Simulation summary

rev-vdW-DF2 run on AlB5N6 in Cm finished: lattice constant a = 4.514 Å, unit-cell parameter b = 7.809 Å, length of lattice vector c = 6.106 Å, density = 2.636 g cm⁻³, mean nearest-neighbor separation = 1.489 Å, lattice parameter β (conventional cell) = 105.0 degrees
DFT-PBEsol run on NbWO4 in Cmmm finished: lattice constant a = 6.982 Å, unit-cell parameter b = 7.042 Å, length of lattice vector c = 2.765 Å, density = 8.323 g cm⁻³, mean nearest-neighbor separation = 1.992 Å, minimum distance from W to its nearest neighbors = 1.957 Å